With PBEsol+DMFT, we obtain for CoPtNiSi3 in Pmm2, No. 25 a max. long-lived d moment (PM state) of 0.116 Bohr magnetons, a maximum equal-time d-shell moment of 1.321 Bohr magnetons and an effective mass enhancement of 1.135.

With DFT (r2SCAN), we obtain for Mn2CrSiS6 in R3, No. 146 a total magnetic moment per atom of 1.20 Bohr magnetons per atom.

Calculations on YMo4Cu3O12 in Im-3 with DFT (r2SCAN) yield a volume of 10.7 A^3/atom.

With rev-vdW-DF2, we obtain for CaNi2Sb2O4Se2 in I4/mmm, No. 139 (-2.4% strain applied along the [110] axis) a DOS within ~0.4 eV of E_F of 0.525 states/eV per atom, an elastic strain energy of 5.004 meV/atom and a σ_uniaxial (tensile > 0) of -3.833 GPa.

With SevenNet-0 (machine-learned potential), we obtain for Ni8AgAu in P2/m a bulk elastic modulus of 150 GPa.

Calculations on BaPb3S4 in Cmmm, No. 65 with AM05 (remark: doubtful) yield a m_e* of 0.18 m_0.

With r2SCAN+rVV10, we obtain for PdF2-type NiF2 in Pa-3, No. 205 (up-up-down-down antiferromagnetic order) a maximum local spin moment of 1.750 Bohr magnetons and a magnetic energy difference E − E(FM start) of -18.59 meV per Ni atom. Experimentally, NiF2 (tetragonal, P42/mnm) has an ordered moment of 2 μB (for Ni, 23 K).

With DFT (PBEsol), we obtain for NiCu in P3m1, No. 156 (under an applied pressure of 2 GPa) a volume of 10.7 A^3/atom.

Calculations on InGaAl2P2SbAs in Cm, No. 8 (-3% biaxial strain in (010), no Poisson relaxation) with DFT (r2SCAN) yield an elastic strain energy of 25.16 meV/atom and a mean in-plane normal stress in the tension-positive convention of -5.796 GPa.

Calculations on TiSnS2Se2 in C2/m (+1.6% biaxial strain in the (100) plane, other dimensions held) with r2SCAN+rVV10 yield a DOS within ~0.2 eV of E_F of 0.203 states/eV per atom, an elastic strain energy of 5.263 meV/atom and a mean in-plane normal stress in the tension-positive convention of 2.192 GPa.

With PBEsol+D3(BJ), we obtain for CI3F in Pnma, No. 62 an E_f of -0.46 eV atom⁻¹.

Calculations on Hf4MgC2As in P-6m2, No. 187 with rMS-RPBEl (remark: doubtful: it includes the strain energy of another functional's geometry) yield an E_f of -0.75 eV atom⁻¹.

Calculations on GaBP2 in P-4m2, No. 115 with MACE-MPA-0 (machine-learned potential) yield an elastic stiffness c44 of 68.06 GPa, a ν_H of 0.278, a Vickers hardness (empirical model) of 7.591 GPa, a polycrystalline longitudinal sound velocity of 6.559 km/s, a S-wave velocity of the polycrystalline material of 3.638 km/s and a Debye temperature from elastic constants of 483.1 K.

With hybrid DFT (HSE06), we obtain for inverse Heusler Fe2CoSi in F-43m, No. 216 (remark: doubtful) a volume of 11.2 A^3/atom.

Calculations on Ti2CoIrGe2 in Pmc21, No. 26 with DFT (PBEsol) yield a volume of 14.2 A^3/atom.

With DFT (LDA), we obtain for InMnGaF6 in P312, No. 149 a polycrystalline longitudinal sound velocity of 3.779 km/s, a S-wave velocity of the polycrystalline material of 1.670 km/s and a Debye temperature from elastic constants of 226.0 K.

Calculations on MnCo2Ni4Pt in Fmm2 with v2-sregTM yield a calculated energy gap of 0.00 eV.

With rSCAN, we obtain for Ti3Si4C7 in R3m (at 4.5 GPa) a calculated min. direct gap of 1.453 eV.

Calculations on LiMgFeO3 in Imm2, No. 44 with PET-OMat-S (machine-learned potential) yield a bulk elastic modulus of 134 GPa.

With MACE-MPA-0 (machine-learned potential), we obtain for MgCd3TeSe3 in R3m a volume of 31.1 A^3/atom.

With DFT (r2SCAN), we obtain for Cs2NaZnF6 in Fm-3m, No. 225 (biaxial ε_∥ = +1%, (111) plane) (remark: doubtful: the average over energy may be far from the value at the Fermi level itself, and can even change the other way) a DOS within ~0.2 eV of E_F of 0.912 states/eV per atom.

With DD-RSH-CAM, we obtain for MgGeO2 in I4mm, No. 107 a calculated energy gap of 3.38 eV.

With DFT (r2SCAN), we obtain for MoPt3NiSi7 in Pmm2, No. 25 a DOS within ~0.4 eV of E_F of 0.478 states/eV per atom.

With DFT (PBEsol), we obtain for In3GaP2Sb2 in Pm an average nearest-neighbor distance at the 4-coordinate P site of 2.565 angstrom.

Calculations on Cs3FeSe4 in I4/mmm, No. 139 with DFT (PBEsol) (remark: not the ground state) yield a DOS within ~0.2 eV of E_F of 0.749 states/eV per atom and a spin polarization ratio near the Fermi energy of -31.39 %.

Calculations on GeSbSe in C2/m, No. 12 with r2SCAN+D3(BJ) yield an E_f of -0.09 eV atom⁻¹.

Calculations on Ti2CuAl3 in P63/mmc (+2.4% shear strain between [11-20] and [0001]) with hybrid DFT (HSE06) yield a calculated energy gap of 0.00 eV.

Calculations on Al6Se5S in P3m1, No. 156 with r2SCAN+D3(BJ) yield a hole effective mass (harmonic mean over directions) of 0.530 m_0.

With DFT (r2SCAN), we obtain for CrTl in Fd-3m, No. 227 (remark: doubtful) a maximum local spin moment of 4.262 Bohr magnetons.

Calculations on C2H10N2O5 in P21212, No. 18 (under an applied pressure of 4 GPa) with HSE06+D3(BJ) (remark: doubtful) yield a hole effective mass (harmonic mean over directions) of 4.148 m_0.

Calculations on NiTiO3 in R32 (-1.5% biaxial strain in the (0001) plane) with hybrid DFT (HSE06) (remark: not the ground state) yield a calculated energy gap of 2.94 eV.

With DFT (r2SCAN), we obtain for ordered GaTe0.5S0.5 in P4/mmm, No. 123 (remark: without LO-TO splitting) an ω_max(Γ) of 193 cm^-1.